DFT results

Crystal & Symmetry & Case & Theory & Remark & Result \\
\hline
CuIn2 & Fm-3m & - & DFT (LDA) & - & calculated band gap 0.00 eV \\
Cu2NiSiS3Te & Cm & - & DFT-PBEsol & without LO-TO splitting & highest zone-center phonon 454 cm⁻¹ \\
SrSc2TiO6 & P-3m1 & - & DFT-r2SCAN & - & formation energy -3.30 eV per atom \\
Rh4Co & I4/m & - & AM05 & doubtful: the run may have ended in a false, metastable or unconverged electronic or spin state & density of states within about 0.2 eV of the Fermi level 1.614 states/eV per atom; largest spin moment on one atom 0.000 μB \\
TaNiSi & F-43m & - & LAK & - & formation energy -0.25 eV per atom \\
Sr2PdCuAs2 & P-6m2 & - & DFT-PBEsol & - & lowest optical phonon at the zone centre (negative if imaginary) 70.45 cm⁻¹; resistivity from phonons at 300 K (along c) 2780 μΩ cm \\
CrAl & Pm-3m & - & PBEsol+DMFT & not the ground state & largest lasting moment of a d shell in the paramagnet 2.812 μB; largest instantaneous moment of a d shell 3.220 μB \\
BaP2B2O7 & R-3m & - & DFT-PBEsol & - & calculated smallest direct gap 4.248 eV \\
GaAl2PAs2 & P3m1 & +2.4% biaxial strain in the (0001) plane, other dimensions held & GFN1-xTB (tight binding) & - & energy relative to the unstrained cell 11.38 meV/atom; mean in-plane stress, positive in tension 3.265 GPa \\
CoPdPt2N & P4/mmm & in the CoPdNi2N lattice & MACE-MPA-0 (machine-learned potential) & without LO-TO splitting & highest zone-center phonon 743 cm⁻¹ \\
CsKH2I4 & I422 & pressurized to 0.5 GPa & DFT-r2SCAN & - & lowest optical phonon at the zone centre (negative if imaginary) 19.41 cm⁻¹ \\
GaAl5N5P & R3 & - & DFT-r2SCAN & - & electron effective mass 0.27 electron masses \\
Na2TiF6 (disodium hexafluorotitanate) & P-31m & - & r²SCAN+D3(BJ)-ATM & - & highest zone-centre vibration of the computed cell 608.0 cm⁻¹ \\
RbBaSb & P63/mmc & - & DFT-r2SCAN & - & shear modulus (Hill average) 9.17 GPa; Young's modulus (Hill average) 24.08 GPa; elastic constant C11 41.55 GPa; elastic constant C12 32.50 GPa; elastic constant C13 5.26 GPa \\
CsKPdH2 & I4mm & - & PET-OMAD-S (machine-learned potential) & - & formation energy -0.23 eV per atom \\
Cs2SnHgCl6 & R-3 & - & DFT-r2SCAN & without LO-TO splitting & highest zone-center phonon 231 cm⁻¹ \\